Within the Boltzmann equation for a metal (r2SCAN, scaled by Ziman's formula, with PBEsol's spin-orbit correction), Mg$_{2}$Au intermetallic (space group I4/mcm) is found to have a phonon-limited resistivity at 77 K from the Ziman formula (r2SCAN, including any spin-orbit correction) of 1.33 micro-ohm cm. Within the Boltzmann equation for a metal (r2SCAN, scaled by Ziman's formula, with PBEsol's spin-orbit correction), hafnium nickel phosphide (HfNi$_{4}$P$_{2}$) (space group P4$_{2}$/mnm) is found to have a phonon-limited resistivity at 77 K from the Ziman formula (r2SCAN, including any spin-orbit correction) of 6.02 micro-ohm cm. Within the Boltzmann equation for a metal (r2SCAN, scaled by Ziman's formula, with PBEsol's spin-orbit correction), Hf6C (space group P-31m) is found to have a phonon-limited resistivity at 77 K from the Ziman formula (r2SCAN, including any spin-orbit correction) of 11.69 micro-ohm cm. VW$_{7}$ intermetallic (space group P4/mmm) was studied in the Boltzmann equation for a metal (r2SCAN, scaled by Ziman's formula, with PBEsol's spin-orbit correction), where its phonon-limited resistivity at 77 K from the Ziman formula (r2SCAN, including any spin-orbit correction) equals 0.73 micro-ohm cm. Within the Boltzmann equation for a metal (r2SCAN, scaled by Ziman's formula, with PBEsol's spin-orbit correction), tungsten silicide (W$_{2}$Si) (space group I4/mcm) is found to have a phonon-limited resistivity at 77 K from the Ziman formula (r2SCAN, including any spin-orbit correction) of 3.99 micro-ohm cm. zirconium tantalum carbide (Zr$_{2}$TaC) (space group R$\bar{3}$m) was studied in the Boltzmann equation for a metal (r2SCAN, scaled by Ziman's formula, with PBEsol's spin-orbit correction), where its phonon-limited resistivity at 77 K from the Ziman formula (r2SCAN, including any spin-orbit correction) equals 11.52 micro-ohm cm. Sr$_{3}$Hg$_{2}$ intermetallic (space group P4/mbm) was studied in the Boltzmann equation for a metal (r2SCAN, scaled by Ziman's formula, with PBEsol's spin-orbit correction), where its phonon-limited resistivity at 77 K from the Ziman formula (r2SCAN, including any spin-orbit correction) equals 20.64 micro-ohm cm. Within the Boltzmann equation for a metal (r2SCAN, scaled by Ziman's formula, with PBEsol's spin-orbit correction), ScHfRh$_{2}$ intermetallic (space group Fm$\bar{3}$m) is found to have a phonon-limited resistivity at 77 K from the Ziman formula (r2SCAN, including any spin-orbit correction) of 3.40 micro-ohm cm.